DFT results

PBEsol gives C1 Ga1 Li1 (F-43m) (remark: doubtful) an avg. NN distance rNN of 2.160 angstrom, an a-axis lattice constant of 4.989 angstrom and a mean distance d_avg of the 4 nearest atoms from the Li site of 2.160 angstrom.

PBEsol gives Co2 Fe1 Ni1 (P2/m) (on the lattice of FeCo2Pd) an avg. NN distance rNN of 2.554 angstrom and a mean distance d_avg of the 12 nearest atoms from the Ni site of 2.565 angstrom.

PBE gives zirconium trialuminide (Pm-3m) (on the lattice of RhAl3) an avg. NN distance rNN of 2.739 angstrom and a mean distance d_avg of the 12 nearest atoms from the Zr site of 2.739 angstrom.

PBEsol predicts that S3 Se2 Zn5 (R3m) (+1.5% shear strain between [0001] and [1-100]) has an avg. NN distance rNN of 2.343 angstrom, a min. Se–1NN distance of 2.402 angstrom and a maximum first-shell bond length around selenium of 2.441 angstrom.

PBEsol gives As3 Ca5 H1 (P6_3/mcm) (+2% biaxial strain in the (0001) plane, other dimensions held) an avg. NN distance rNN of 2.854 angstrom, a min. Ca–1NN distance of 2.675 angstrom and a maximum first-shell bond length around calcium of 3.667 angstrom.

PBE+D3(BJ) gives VPtSe4 (P2/m) (on the lattice of VPtS4) an avg. NN distance rNN of 2.445 angstrom and a mean distance d_avg of the 3 nearest atoms from the Se site of 2.463 angstrom.

PBEsol predicts that a sheet of TaS2 has an avg. NN distance rNN of 2.460 angstrom, a height difference Δz between the highest and lowest atoms of 3.069 angstrom, an a-axis lattice constant of 3.331 angstrom and a mean distance d_avg of the 6 nearest atoms from the Ta site of 2.460 angstrom.

PBE gives InHF2 (P4/mmm) (+3% biaxial strain in the (001) plane, other dimensions held) an avg. NN distance rNN of 2.023 angstrom, a min. F–1NN distance of 2.191 angstrom and a maximum first-shell bond length around fluorine of 2.191 angstrom.

PBE gives Cu2 Ga1 In1 O4 (P-6m2) (+1.5% uniaxial strain along [0001], other dimensions held) an avg. NN distance rNN of 1.942 angstrom, a min. O–1NN distance of 1.877 angstrom and a maximum first-shell bond length around oxygen of 2.085 angstrom.

PBE predicts that rutile FeF2 (P42/mnm) (+1.12% shear strain between [110] and [001]) has an avg. NN distance rNN of 1.995 angstrom, a min. F–1NN distance of 1.995 angstrom and a maximum first-shell bond length around fluorine of 2.159 angstrom.

r²SCAN gives a sheet of HfSSe (-1% biaxial strain in its plane) an avg. NN distance rNN of 2.570 angstrom, a height difference Δz between the highest and lowest atoms of 3.319 angstrom, a min. Se–1NN distance of 2.650 angstrom and a maximum first-shell bond length around selenium of 2.668 angstrom.

PBE gives a 2D slab of As1 Sb1 Se1 Te2 (on the lattice of ScSbSeTe2) an avg. NN distance rNN of 2.893 angstrom, a height difference Δz between the highest and lowest atoms of 6.971 angstrom and a mean distance d_avg of the 3 nearest atoms from the As site of 2.720 angstrom.

PBEsol predicts that Zn2Sc3AlO8 (R-3m) (+2% biaxial strain in the (0001) plane, other dimensions held) has an avg. NN distance rNN of 2.005 angstrom, a min. Al–1NN distance of 1.987 angstrom and a maximum first-shell bond length around aluminum of 1.987 angstrom.

PBE predicts that In2 La1 N5 Sc2 (R3m) (on the lattice of YSc2In2N5) has an avg. NN distance rNN of 2.300 angstrom and a mean distance d_avg of the 6 nearest atoms from the La site of 2.484 angstrom.

rev-vdW-DF2 predicts that TiMoSTe3 (P3m1) (on the lattice of WMoSTe3) has an avg. NN distance rNN of 2.625 angstrom and a mean distance d_avg of the 6 nearest atoms from the Ti site of 2.600 angstrom.

PBEsol predicts that Al4 Co1 Ni1 Pt2 (I4mm) (+2% biaxial strain in the (001) plane, other dimensions held) has an avg. NN distance rNN of 2.533 angstrom, a min. Al–1NN distance of 2.499 angstrom and a maximum first-shell bond length around aluminum of 3.247 angstrom.

PBE predicts that Mg2 N4 Si1 Sn1 (I-4) (+1.6% uniaxial strain along [001], other dimensions held) has an avg. NN distance rNN of 1.906 angstrom, a min. Mg–1NN distance of 2.103 angstrom and a maximum first-shell bond length around magnesium of 2.143 angstrom.

PBEsol predicts that Co1 P1 W1 (Pnma) (+3% uniaxial strain along [010], other dimensions held) has an avg. NN distance rNN of 2.236 angstrom, a min. Co–1NN distance of 2.171 angstrom and a maximum first-shell bond length around cobalt of 2.357 angstrom.

PBEsol gives Au2 Ti1 (I4/mmm) (+1.6% biaxial strain in the (001) plane, other dimensions held) an avg. NN distance rNN of 2.807 angstrom, a min. Ti–1NN distance of 2.823 angstrom and a maximum first-shell bond length around titanium of 2.829 angstrom.

PBE gives Al4 As1 P3 (R3m) (+3% shear strain between [0001] and [11-20]) an avg. NN distance rNN of 2.392 angstrom, a min. Al–1NN distance of 2.384 angstrom and a maximum first-shell bond length around aluminum of 2.475 angstrom.

PBEsol gives O8 Si2 Sn1 Zr1 (Immm) (-4.5% biaxial strain in the (001) plane, other dimensions held) an avg. NN distance rNN of 1.771 angstrom, a min. Zr–1NN distance of 1.967 angstrom and a maximum first-shell bond length around zirconium of 2.080 angstrom.

PBEsol predicts that Mo1 O6 W1 (P2_1) (+2.25% shear strain between [100] and [010]) has an avg. NN distance rNN of 1.786 angstrom and a min. O–1NN distance of 1.734 angstrom.

PBEsol predicts that As2 Ge1 Pb1 (R3m) (on the lattice of PbSiAs2) has an avg. NN distance rNN of 2.586 angstrom and a mean distance d_avg of the 4 nearest atoms from the Ge site of 2.543 angstrom.

PBE+D3(BJ) gives Bi2 S1 Sb2 Se3 Te2 (Pm) (+1.5% shear strain between [100] and [010]) an avg. NN distance rNN of 2.844 angstrom, a min. Se–1NN distance of 2.804 angstrom and a maximum first-shell bond length around selenium of 2.887 angstrom.